DFT results

Within r2SCAN+rVV10//rev-vdW-DF2, the dissociation of adsorbed CH3OH to adsorbed CH3O and H on Ru(0001) with 2.5 preadsorbed acetylacetonate ligands per nm² (1.59 nm² cell, acac: acetylacetonate) (remark: the same calculation in rev-vdW-DF2 missed its lab check on clean surfaces' barriers; the clean surface's cell may differ in width) is found to have a transition-state energy relative to that on the clean surface, both referenced to the gas phase of -0.10 eV.

the reaction NH3* + Br* → NH2* + HBr* on Mo(321) precovered with 6.3 Br per nm² (1.11 nm² cell) was studied in r2SCAN+rVV10//rev-vdW-DF2 (remark: the same calculation in rev-vdW-DF2 missed its lab check on clean surfaces' barriers; it binds differently on the clean surface; the clean surface's value is doubtful), where its transition-state energy relative to that on the clean surface, both referenced to the gas phase equals 1.25 eV.

the elementary step BH3* ⟶ BH2* + H* on a Rh(211) surface precovered with hexafluoroacetylacetonate at 1.7 nm⁻² (1.78 nm² cell, hfac: hexafluoroacetylacetonate) was studied in optB88-vdW//rev-vdW-DF2 (remark: the same calculation in rev-vdW-DF2 missed its lab check on clean surfaces' barriers; the layer has a lower arrangement that the search missed; the search may have missed a lower arrangement of the layer; the clean surface's cell may differ in width), where its transition-state energy relative to that on the clean surface, both referenced to the gas phase equals 0.07 eV.